Calculations on AlZr₂C MAX phase in P6₃/mmc with DFT (r2SCAN) yield a mass per unit volume of 5.29 g cm⁻³, a ΔE vs. competing phases of 49 meV atom⁻¹, a cohesive energy Ec of 6.38 eV per atom and a density of states at the Fermi level of 0.29 per eV per atom. In experiments on AlZr2C (P63/mmc), the density is 5.3 g/cm³ (theoretical density from lattice parameters). Calculations on triclinic copper metavanadate in P1̄ with DFT-PBEsol yield a mass per unit volume of 3.81 g cm⁻³ and a ΔE vs. competing phases of -8 meV atom⁻¹. Calculations on triclinic Nb₂Ba₂O₇ in P1̄ with DFT (r2SCAN) yield a mass per unit volume of 4.82 g cm⁻³, a ΔE vs. competing phases of 100 meV atom⁻¹ and a cohesive energy Ec of 6.43 eV per atom. With DFT (r2SCAN), we obtain for Ca3Al2Si3O12 in Ia-3d a mass per unit volume of 3.60 g cm⁻³, a ΔE vs. competing phases of -28 meV atom⁻¹ and a cohesive energy Ec of 6.39 eV per atom. When Ca3Al2Si3O12 (Ia-3d) is measured, the density is 3.6 g/cm³ (grossular, specific gravity). Calculations on orthorhombic Sn₂BaO₅ in Pbam with DFT (r2SCAN) yield a mass per unit volume of 6.31 g cm⁻³, a ΔE vs. competing phases of 58 meV atom⁻¹ and a cohesive energy Ec of 5.03 eV per atom. With r2SCAN+rVV10, we obtain for monoclinic ZnCu₂GeTeS₃ in Cm a mass per unit volume of 5.03 g cm⁻³, a ΔE vs. competing phases of 50 meV atom⁻¹ and a cohesive energy Ec of 3.65 eV per atom. Calculations on orthorhombic Hf₃C₂N in Immm with DFT-PBEsol yield a mass per unit volume of 13.26 g cm⁻³, a ΔE vs. competing phases of -7 meV atom⁻¹ and a density of states at the Fermi level of 0.18 per eV per atom. Calculations on tetragonal GaCdBO₄ in I4̄ with DFT (r2SCAN) yield a mass per unit volume of 5.20 g cm⁻³, a ΔE vs. competing phases of 9 meV atom⁻¹ and a cohesive energy Ec of 5.12 eV per atom. Calculations on rhombohedral Hf₄UC₅ in R3̄m with DFT (r2SCAN) yield a mass per unit volume of 12.88 g cm⁻³, a ΔE vs. competing phases of 10 meV atom⁻¹, a cohesive energy Ec of 7.81 eV per atom and a density of states at the Fermi level of 0.24 per eV per atom. Calculations on orthorhombic MoYO₃ in Pnma with DFT (r2SCAN) yield a mass per unit volume of 6.37 g cm⁻³, a ΔE vs. competing phases of 148 meV atom⁻¹ and a cohesive energy Ec of 6.46 eV per atom. With r2SCAN+rVV10, we obtain for CdBiAs in P1 a mass per unit volume of 8.35 g cm⁻³, a ΔE vs. competing phases of 161 meV atom⁻¹, a cohesive energy Ec of 2.24 eV per atom and a density of states at the Fermi level of 0.39 per eV per atom. Calculations on Nb3Bi in Pm-3n with DFT (r2SCAN) yield a mass per unit volume of 10.55 g cm⁻³, a ΔE vs. competing phases of 2 meV atom⁻¹ and a density of states at the Fermi level of 0.31 per eV per atom.